Within r2SCAN on r2SCAN+rVV10 geometries, a surface Hf atom (bonded to 6 O, and to N of the adsorbate; 1.7 Å below the adsorbate-free surface's top heavy atom) beside the adsorbed product of the step O-H* + O-Hf(NEtMe)3* → (O)2Hf(NEtMe)2* + HNEtMe (earlier: Hf(NEtMe)4 binds at O-H and loses NEtMe as HNEtMe) on hydroxylated monoclinic HfO2(-111), with 2.3 terminal OH and 2.3 bridging OH per nm² (coverage 0.76 per nm²) (remark: the product may have lower forms) is found to have a Bader charge of Hf (ground state) of 2.64 e and a Bader charge of Hf (with the core hole, counting its charge) of 2.75 e.